Task: estimate the DFT (PBEsol) result for tetragonal Fe-Pt-Ni compound FePtNi6 (P4/mmm) (remark: doubtful).
Answer: net magnetization 0.88 μB per atom

Q: What does DFT-LDA give for perovskite cesium cadmium fluoride (remark: without LO-TO splitting)?
A: The highest optical phonon frequency at Γ is 422 cm⁻¹.

Task: estimate the DFT (PBE) result for ZrTa3Si4 (Pm) (remark: doubtful: it includes the strain energy of another functional's geometry).
Answer: ΔHf -0.52 eV/atom

Task: estimate the DFT-LDA result for CoNi4Si10 (R-3m) (-1% uniaxial strain along [0001]).
Answer: density of states within about 0.4 eV of the Fermi energy 0.217 states/eV per atom, energy difference ΔE with respect to the unstrained lattice 1.038 meV per atom and applied uniaxial stress (σ > 0 for tension) -2.775 GPa

Q: What does DFT (PBE) give for trigonal Ru-Co compound RuCo2 (P-3m1)?
A: The ΔHf is 0.17 eV/atom.

Q: What does DFT (PBEsol) give for NbWMo (P3m1) (-2% biaxial strain in the (0001) plane) (remark: doubtful: the average over energy may be far from the value at the Fermi level itself, and can even change the other way)?
A: The density of states within about 0.2 eV of the Fermi energy is 0.487 states/eV per atom.

Task: estimate the PBE+D3(BJ) result for VCl2 (C2/m) (-1% biaxial strain in the (001) plane).
Answer: volume 20.0 Å^3/atom

Q: What does DFT (PBEsol) give for rutile nickel(II) fluoride (P42/mnm) (ε_biax = +1% in the (001) plane) (remark: doubtful; without LO-TO splitting)?
A: The highest optical phonon frequency at Γ is 418 cm⁻¹.

Task: estimate the AM05 result for CuAu-ordered In0.5Ga0.5Sb (uniaxially strained by +2% along [110]).
Answer: volume 32.5 Å^3/atom

Q: What does DFT (PBE) give for orthorhombic ordered Ta0.5Nb0.5As0.5P0.5 (Imm2) (uniaxially strained by +2% along [100])?
A: The cell parameter a is 3.443 angstrom, the unit-cell edge length b is 3.408 angstrom, the unit-cell edge length c is 11.53 angstrom, the mass density is 9.321 g/cm^3, the nearest-neighbor distance averaged over all atoms is 2.573 angstrom and the shortest Ta–neighbor distance in the first coordination shell is 2.579 angstrom.

Task: estimate the PET-OMat-S (machine-learned potential) result for cubic Y-Sc-Rh compound Y3ScRh4 (Im-3m).
Answer: ΔHf -0.85 eV/atom

Q: What does DFT (PBEsol) give for trigonal magnesium germanium nitride (P3m1) (ε_biax = -0.5% in the (0001) plane) (remark: doubtful: the gap is so narrow that the bands may be inverted)?
A: The electron effective mass m* is 0.11 m₀.